Calculated properties

As2Se3 (amorphous), reaction As-As + H2 → As-H + H-As of one molecule with one As-As bond, at one 2.51 Å bond picked for a low transition state and as typical, with the attacked As bonded to 1 Se and 2 As, and the leaving As to 2 Se and 1 As at angles of 89° and 107° to the bond, in the product by r2SCAN+rVV10 (remark: a learned potential made the glass) -> distance between the attacked and leaving As atoms 3.88 Å, d(As–H) between the attacked atom and the attacking atom from the molecule 1.53 Å, H–H separation between the attacking and transferring atoms of the molecule 3.47 Å, r(leaving As···transferred H) 1.54 Å